Co_Rh substitutional defect at the coincidence interface between RhAl(110) and O-terminated SiO2(0001) (α-quartz), most stable site, one solute atom per 1.25 nm², matched at 10:6 surface cells, rotated by 0°, SiO2 strained by 0.9% and -1.1%; DFT (r2SCAN) (remark: an idealized interface, with no sites tried inside the SiO2; the partner has distorted); shortest Co-Rh distance from the solute 2.54 Å; shortest Co-Al distance from the solute 2.84 Å; shortest Co-O distance from the solute 3.18 Å; Bader charge of the Co solute 0.39 e; Hirshfeld magnetic moment of the Co solute 2.18 μB; Voronoi volume of the Co solute 16.6 Å³